- Ca1 Pb2 Te3 (space group Immm), (010) facet, 9.6 Å slab: LDA electron affinity 3.9 eV
- Br2 F1 Y1 (space group Immm), 2D sheet, 4-layer: vdW-DF2 electron affinity 4.1 eV
- Na2 O3 Ti1 (space group C2/c), (001) facet, 10.0 Å slab: PBEsol electron affinity 1.7 eV
- Ba1 O2 Zn1 (space group Pnma), (100) facet, 9.0 Å slab: r²SCAN+SOC electron affinity 1.4 eV
- Ga1 Nb1 O4 (space group P2/c), (010) facet, 11.1 Å slab: HSE06 electron affinity 4.1 eV
- Hg1 K1 Se1, (001)-oriented film, thickness t ≈ 7 Å (ordered-cell indices), Tl substitution at the outermost K sites: optB88-vdW electron affinity 3.6 eV
- ordered Mg₀.₅Cd₀.₅S (space group Pmc2₁), (010) facet, 14.1 Å slab: HISS electron affinity 3.6 eV
- Hf1 S1 Te1, Ti(Hf) center (12-fold site) in a sheet, 1-in-12 replacement: HISS (remark: doubtful) electron affinity 4.9 eV